Task: estimate the GGA-PBEsol result for LaAlGe2 (space group P-3m1).
Answer: bulk modulus 73 GPa

Task: estimate the HSE06 hybrid DFT result for Cs3Bi3S3Te2Se (space group No. 8).
Answer: bulk modulus 28 GPa